Computed values

Task: estimate the r2SCAN+rVV10 with HSE06 band edges result for F-43m NbFeSb(110) on R-3m Sr3P2O8(01-12).
Answer: valence band discontinuity ΔEv (positive if higher in NbFeSb) 3.98 eV and conduction band discontinuity ΔEc (positive if higher in NbFeSb) -2.30 eV

Q: What does r2SCAN+rVV10 give for P6/mmm LaCu2(10-10) on P42/mnm ZnSb2O6(101)?
A: The shortest nearest-neighbor distance across the interface is 1.98 Å and the interface dipole is -2.57 eV.

Q: What does r2SCAN+rVV10 give for Pm-3m BaZrO3(100) on Cmc21 Sr2Nb2O7(010)?
A: The ideal work of separation is 1.10 J m⁻², the shortest nearest-neighbor distance across the interface is 2.24 Å and the interface dipole is -0.187 eV.

Q: What does r²SCAN give for HfWB3 [Cmcm, no. 63]?
A: The heat of formation is -0.76 eV atom⁻¹.

Task: estimate the r2SCAN+rVV10 result for Y5C2Te3 [P63/mmc, no. 194].
Answer: magnetic moment per atom 0.00 μB per atom

Task: estimate the r2SCAN+rVV10 result for a film of Au(111) [Fm-3m] on Sb2Te2Se(0001) [R-3m].
Answer: shortest nearest-neighbor distance across the interface 2.89 Å and interface dipole 0.947 eV

Task: estimate the r2SCAN+rVV10 result for P-3m1 MgBr2(0001) on Pmn21 Cu2MgSiSe4(010).
Answer: ideal work of separation 0.200 J m⁻², shortest nearest-neighbor distance across the interface 3.65 Å and interface dipole -0.135 eV

Q: What does r²SCAN give for MgRu on amorphous Al2O3 (remark: a learned potential made the glass; this method failed a lab check: effective work function on HfO₂)?
A: The effective work function is 3.40 eV.

Task: estimate the HSE06 with spin–orbit coupling result for In0.6875Ga0.3125As/In0.25Al0.75As0.875Sb0.125 on InP(001).
Answer: conduction band discontinuity ΔEc (positive if higher in In0.25Al0.75As0.875Sb0.125) 0.942 eV, valence band discontinuity ΔEv (positive if higher in In0.6875Ga0.3125As) 0.236 eV, calculated band gap of In0.6875Ga0.3125As 0.477 eV and calculated band gap of In0.25Al0.75As0.875Sb0.125 1.66 eV

Task: estimate the r²SCAN result for CuAl2SiBS7 [P31, no. 144].
Answer: mass per unit volume 2.51 g/cm^3 and E_coh per atom 4.32 eV atom⁻¹

Task: estimate the r²SCAN result for the (113) surface of TaNb6W3 [P21/m].
Answer: WF 4.65 eV

Task: estimate the r2SCAN+rVV10 result for a film of KF(100) [Fm-3m] on LaCuO2(01-12) [R-3m].
Answer: ideal work of separation 0.602 J m⁻², shortest nearest-neighbor distance across the interface 2.58 Å and interface dipole -1.61 eV

Q: What does r2SCAN+rVV10 give for a film of YSi2(001) [I41/amd] on Ni3Sn4(001) [C2/m]?
A: The ideal work of separation is 2.09 J m⁻², the shortest nearest-neighbor distance across the interface is 2.31 Å and the work function of YSi2 minus that of Ni3Sn4 is 0.173 eV.

Task: estimate the r²SCAN result for Re in contact with In2AsP(110).
Answer: specific interfacial energy 1.20 J m⁻²

Q: What does r2SCAN+rVV10 give for InAl3N4 [Pmn21, no. 31]?
A: The mass per unit volume is 4.56 g/cm^3 and the E_coh per atom is 5.41 eV atom⁻¹.

Q: What does r2SCAN+rVV10 give for Pnnm PtO2(110) on P21/m Zn3Mo2O9(10-2)?
A: The ideal work of separation is 1.36 J m⁻², the shortest nearest-neighbor distance across the interface is 1.91 Å and the interface dipole is 0.642 eV.

Task: estimate the dielectric-dependent PBE0 result for the a-BYO3/4H-SiC insulator-semiconductor interface (remark: a learned potential made the glass).
Answer: calculated Eg (insulator) 7.20 eV

Task: estimate the r2SCAN+rVV10 result for a film of ZrPtGe(100) [Pnma] on CaZrO3(001) [Pnma].
Answer: shortest nearest-neighbor distance across the interface 2.13 Å and interface dipole 1.32 eV

Q: What does r2SCAN+rVV10 give for a film of PdSb2(100) [Pa-3] on RbH(100) [Fm-3m], coincidence cell 2 (remark: this method failed a lab check: work of separation)?
A: The ideal work of separation is 0.369 J m⁻².

Task: estimate the r2SCAN+rVV10 with HSE06 band edges result for Fm-3m NaBr(100) on P42/mnm TiO2(100).
Answer: valence band discontinuity ΔEv (positive if higher in NaBr) 1.73 eV and conduction band discontinuity ΔEc (positive if higher in NaBr) 3.69 eV

Task: estimate the r2SCAN+rVV10 with HSE06 band edges result for CaAg(010) [Cmcm] on a BP(110) [F-43m] substrate (remark: this method failed a lab check: a barrier's change between two metals on one substrate).
Answer: n-type barrier height 1.06 eV and p-type barrier height 0.893 eV

Task: estimate the r2SCAN+rVV10 result for the Ta(110)/Zr-terminated orthorhombic perovskite-structured CaZrO3(010) interface (remark: this method failed a lab check: a work of adhesion's change between two substrates).
Answer: ideal work of separation 2.21 J m⁻², W_adh (upper limit 2 × metal surface energy) 2.21 J m⁻² and wetting angle θ 103 deg

Task: estimate the r2SCAN+rVV10 with HSE06 band edges result for the NaBr(110) [Fm-3m]/ZnS(10-10) [P63mc] [4H polytype] heterointerface.
Answer: valence band discontinuity ΔEv (positive if higher in NaBr) -1.13 eV and conduction band discontinuity ΔEc (positive if higher in NaBr) 0.769 eV

Task: estimate the r2SCAN+rVV10 result for a film of BaF2(110) [Fm-3m] on MgCl2(0001) [P-3m1], coincidence cell 2.
Answer: ideal work of separation 0.183 J m⁻², shortest nearest-neighbor distance across the interface 3.28 Å and interface dipole 0.0985 eV

Task: estimate the HSE06 with spin–orbit coupling result for the GaAsSb (Sb fraction 0.5)/GaAsSb (Sb fraction 0.9375) heterojunction grown on InP(001).
Answer: conduction band discontinuity ΔEc (positive if higher in GaAs0.0625Sb0.9375) 0.355 eV, valence band discontinuity ΔEv (positive if higher in GaAs0.5Sb0.5) -0.408 eV, calculated band gap of GaAs0.5Sb0.5 0.741 eV and calculated band gap of GaAs0.0625Sb0.9375 0.688 eV

Task: estimate the HSE06 with spin–orbit coupling result for the InGaSb (In fraction 0.125)/AlAsSb (Sb fraction 0.875) heterojunction grown on GaSb(001).
Answer: conduction band discontinuity ΔEc (positive if higher in AlAs0.125Sb0.875) 0.506 eV, valence band discontinuity ΔEv (positive if higher in In0.125Ga0.875Sb) 0.550 eV, calculated band gap of In0.125Ga0.875Sb 0.453 eV and calculated band gap of AlAs0.125Sb0.875 1.51 eV

Q: What does r2SCAN+rVV10 with HSE06 band edges give for the Na2Se(111) [Fm-3m]/KAgO(101) [I4/mmm] heterointerface?
A: The valence band discontinuity ΔEv (positive if higher in Na2Se) is 0.205 eV and the conduction band discontinuity ΔEc (positive if higher in Na2Se) is 0.193 eV.

Q: What does r2SCAN+rVV10 give for a film of Au(111) [Fm-3m] on CeO2(111) [Fm-3m] (remark: this method failed a lab check: work of separation)?
A: The ideal work of separation is 0.788 J m⁻².

Task: estimate the r²SCAN result for a (110)-oriented ThNi4Al surface [Cmmm, no. 65] (no spin).
Answer: surface energy σ 1.86 J m⁻²

Task: estimate the r2SCAN+rVV10 with HSE06 band edges result for Pd13Te3(110) [Fd-3m] on a KCl(100) [Fm-3m] substrate, coincidence cell 2 (remark: this method failed a lab check: a barrier's change between two metals on one substrate).
Answer: n-type barrier height 2.79 eV and p-type barrier height 3.80 eV

Task: estimate the r2SCAN+rVV10 result for tellurium trioxide (TeO3) [P6322, no. 182].
Answer: elastic shear modulus 120 GPa and Young's modulus 290 GPa

Task: estimate the r2SCAN+rVV10 with HSE06 band edges result for RuO2(110) [P42/mnm] on a MgF2(110) [P42/mnm] substrate (remark: this method failed a lab check: a barrier's change between two metals on one substrate).
Answer: n-type barrier height 4.76 eV and p-type barrier height 4.87 eV